Computed values

Crystal, Symmetry, Case, Functional, Remark, Result
orthorhombic Pd3S, Cmcm, -, r²SCAN, -, DOS near EF (about ±0.2 eV) 0.345 states/eV per atom
rhombohedral MgCdZn2Te4, R3m, -, MACE-MPA-0 (machine-learned potential), -, lowest zone-center optical phonon frequency (negative if imaginary) 25.87 1/cm
Zr2Cu2GeSiSb2, P-4m2, -, r2SCAN+D3(BJ), -, DOS near EF (about ±0.2 eV) 0.186 states/eV per atom
monoclinic IrRhPt10, C2/m, -, LDA (VWN), doubtful: it includes the strain energy of another functional's geometry, RhPt5–IrPt5 mixing energy (Cmmm endmembers as reference) -1.850 meV per atom
orthorhombic Ti2NbAl5, Pmmm, -, r²SCAN, -, λep 0.229; electron mean free path at 300 K 11.87 nm
hexagonal BaAg2, P6/mmm, -, HSEsol, -, θD from elastic constants 168.7 K
orthorhombic TiNi2, Cmcm, "+2% uniaxial strain along [010], other dimensions held", DFT-LDA, "doubtful: the average over energy may be far from the value at the Fermi level itself, and can even change the other way", DOS near EF (about ±0.2 eV) 0.907 states/eV per atom
Ag3Pt5, Amm2, -, r2SCAN+rVV10+SOC, -, cell volume per atom 15.7 Å³ per atom
rhombohedral ZnAlAsSe, R3m, -1.5% biaxial strain in the (0001) plane, BEEF-vdW, -, cell volume per atom 23.3 Å³ per atom
rhombohedral SrBi2O4, R-3m, -, r²SCAN, -, calculated lowest direct bandgap 2.897 eV
orthorhombic CaLaCu, Cmcm, on the lattice of CaLaNi, r²SCAN, -, lowest zone-center optical phonon frequency (negative if imaginary) 40.11 1/cm
monoclinic Cd2Sn2AsP3, C2, -, HSE, -, ΔEf -0.18 eV atom⁻¹